Computed values

DFT (r2SCAN) predicts that 197Au Mössbauer spectroscopy of AuRaF6 (P-1, no. 2) has an electric quadrupole splitting at the gold nucleus of -2.71 mm/s, an Au-site Vzz of -25.5 ×10²¹ V/m² and an EFG asymmetry parameter η at the Au site of 0.09.
r2SCAN+SOC gives Zn3Co3Mn2 (Pmmm, no. 47) an anisotropy constant K of 0.35 MJ/m³, a MCA energy of 0.044 meV per magnetic atom, a magnetocrystalline anisotropy field μ₀H_A of 0.65 T, a κ (magnetic hardness) of 0.49 and an upper limit of the energy product of 367 kJ/m³.